First-principles data

Calculations on ReNbTe4 [P3m1] with rev-vdW-DF2 yield an E_form of -0.1 eV/atom.
Calculations on trigonal Au3Bi3In2Sn [P3m1] with DFT (LDA) yield an E_form of -0.1 eV/atom.
With rSCAN, we obtain for Ca2TaO4 [Cmce] (remark: doubtful: it includes the strain energy of another functional's geometry) an E_form of -3.1 eV/atom.
Calculations on trigonal In3As2Sb [P3m1] with DFT-PBEsol yield an E_form of -0.1 eV/atom.
With DFT-PBE, we obtain for V3O2F4 [Pmn21] an E_form of -2.6 eV/atom.
With BLYP, we obtain for Ti4Ta4CN7 [Amm2] (remark: doubtful: it includes the strain energy of another functional's geometry) an E_form of -1.2 eV/atom.
With PBE+U, we obtain for orthorhombic Sr3RuCrO7 [Amm2] an E_form of -2.6 eV/atom.
With DFT-r2SCAN, we obtain for rhombohedral Cd2SeTe [R3m] an E_form of -0.6 eV/atom.
Calculations on trigonal Cd3SSe2 [P-3m1] with DFT-PBEsol yield an E_form of -0.5 eV/atom.
Calculations on trigonal SiSn [P-3m1] with PET-MAD-S 1.6 (machine-learned potential) yield an E_form of 0.3 eV/atom.
Calculations on tetragonal MgZn4Se2Te3 [I-4m2] with DFT-PBEsol yield an E_form of -0.6 eV/atom.
With DFT-PBEsol, we obtain for trigonal CdSiCO [P3m1] an E_form of 0.3 eV/atom.
With DFT-PBE, we obtain for Sr2ZrSnO6 [P4/mmm] an E_form of -2.7 eV/atom.
With SCAN, we obtain for hexagonal WSiC2 [P6_3mc] (remark: doubtful: it includes the strain energy of another functional's geometry) an E_form of 0.3 eV/atom.
Calculations on InGa5Se6 [Cm] with PBE+D3(BJ) yield an E_form of -0.5 eV/atom.
Calculations on monoclinic GdVO3 [P2_1/c] with PBE+U yield an E_form of -3.2 eV/atom.